DFT results

Co3PdNi4 (R3m)
functional: r²SCAN+rVV10
D(E) averaged from about 0.4 eV below to about 0.4 eV above EF: 1.044 states/eV per atom
spin polarisation near the Fermi level: -72.28 %
highest spin magnetic moment among all atomic sites: 2.048 μB

Nb3W3Mo (Cm, #8), Mo(Nb)⁰ center (site 2 of 3), cell size N_atoms = 28
functional: HSE
D(E) averaged from about 0.4 eV below to about 0.4 eV above EF: 0.476 states/eV per atom

Hf4SnAsN2 (P-6m2, #187), V(Hf)⁰ center (site 2 of 2), cell size N_atoms = 32
functional: HLE17
remark: doubtful
D(E) averaged from about 0.4 eV below to about 0.4 eV above EF: 0.365 states/eV per atom

CaScSe2 (P4/mmm, #123), Na(Ca) center, 1-in-8 replacement
functional: SCAN+rVV10
D(E) averaged from about 0.4 eV below to about 0.4 eV above EF: 0.411 states/eV per atom

MnPd5 (C2/m, #12)
functional: HSE
remark: not the ground state
D(E) averaged from about 0.4 eV below to about 0.4 eV above EF: 0.535 states/eV per atom
spin polarisation near the Fermi level: -50.87 %
highest spin magnetic moment among all atomic sites: 4.494 μB

VNiGa (P63/mmc), neutral Ga vacancy, 36-atom cell
functional: r²SCAN
D(E) averaged from about 0.4 eV below to about 0.4 eV above EF: 0.887 states/eV per atom

BaSr2Zn (C2/m, #12), Cd(Zn) center, 1-in-8 replacement
functional: r²SCAN+SOC
D(E) averaged from about 0.4 eV below to about 0.4 eV above EF: 0.971 states/eV per atom

La2FePdO6 (R-3), Ni substituting for Pd, 1 in 4
functional: HSE
remark: not the ground state
D(E) averaged from about 0.4 eV below to about 0.4 eV above EF: 0.071 states/eV per atom
spin polarisation near the Fermi level: -99.96 %
total magnetic moment per cell: 20 μB
highest spin magnetic moment among all atomic sites: 4.055 μB

Mg4AuCu (I422, #97), Mg(Cu)⁰ center, cell size N_atoms = 48
functional: LDA
D(E) averaged from about 0.4 eV below to about 0.4 eV above EF: 0.353 states/eV per atom

Sc4Rh2CoPd (R-3m, #166), B(i)⁰ center, cell size N_atoms = 32
functional: GGA-PBEsol
D(E) averaged from about 0.4 eV below to about 0.4 eV above EF: 0.610 states/eV per atom

L12 Ni3Sn, Cr(Sn) center, 1-in-8 replacement
functional: HISS
D(E) averaged from about 0.4 eV below to about 0.4 eV above EF: 0.472 states/eV per atom
highest spin magnetic moment among all atomic sites: 3.453 μB

Ti9In2Pd16 (Cm, #8), short dopant–dopant distance
functional: GGA-PBEsol
D(E) averaged from about 0.4 eV below to about 0.4 eV above EF: 0.535 states/eV per atom
pair binding energy (negative = bound): 0.743 eV

MgV4O10 (Amm2, #38), Ti(V) center (9-fold site), 1-in-12 replacement
functional: GGA-PBEsol
D(E) averaged from about 0.4 eV below to about 0.4 eV above EF: 0.214 states/eV per atom
spin polarisation near the Fermi level: 76.71 %
total magnetic moment per cell: 5 μB
highest spin magnetic moment among all atomic sites: 0.525 μB

TiMo3S2Se6 (Cm, #8), P(S) center (next to 1 Mo and 2 Ti), 1-in-4 replacement
functional: r²SCAN+D3(BJ)-ATM
D(E) averaged from about 0.4 eV below to about 0.4 eV above EF: 0.313 states/eV per atom

Zr3Zn3N (Fd-3m, #227), As(Zn) center (6-fold site), 1-in-12 replacement
functional: HSE
D(E) averaged from about 0.4 eV below to about 0.4 eV above EF: 0.458 states/eV per atom

Mg6Ag2Ga (P-3m1, #164), Ga(Ag)⁰ center, cell size N_atoms = 36
functional: r²SCAN+SOC
D(E) averaged from about 0.4 eV below to about 0.4 eV above EF: 0.290 states/eV per atom

Mg3Zr4 (P63/m, #176), V(Mg)⁰ center, cell size N_atoms = 28
functional: SG4
D(E) averaged from about 0.4 eV below to about 0.4 eV above EF: 0.957 states/eV per atom

Rb2NaNbOF5 (I4mm, #107)
functional: vdW-DF3-opt1
remark: doubtful: the average over energy may be far from the value at the Fermi level itself, and can even change the other way
D(E) averaged from about 0.4 eV below to about 0.4 eV above EF: 0.287 states/eV per atom

InGa4Bi (F-43m)
functional: r²SCAN
D(E) averaged from about 0.4 eV below to about 0.4 eV above EF: 0.450 states/eV per atom

Pd2CuAs (Fm-3m), Ni substituting for Cu, 1 in 8
functional: r²SCAN
D(E) averaged from about 0.4 eV below to about 0.4 eV above EF: 0.427 states/eV per atom

La2Ir2O7 (Fd-3m, #227), N(O) center (next to 4 La), 1-in-28 replacement
functional: HISS
D(E) averaged from about 0.4 eV below to about 0.4 eV above EF: 0.189 states/eV per atom

Y2ZrPd9 (P4/mmm, #123)
functional: GGA-PBEsol
D(E) averaged from about 0.4 eV below to about 0.4 eV above EF: 0.444 states/eV per atom

L12 NbRu3 (Pm-3m), Li substituting for Nb, 1 in 8
functional: HSE
D(E) averaged from about 0.4 eV below to about 0.4 eV above EF: 0.815 states/eV per atom

MoFeNi14 (P4/mmm, #123), Fe(Ni)⁰ center (site 4 of 5), cell size N_atoms = 32
functional: GGA-PBEsol
D(E) averaged from about 0.4 eV below to about 0.4 eV above EF: 1.378 states/eV per atom
spin polarisation near the Fermi level: -33.47 %
total magnetic moment per cell: 17.69 μB
highest spin magnetic moment among all atomic sites: 2.808 μB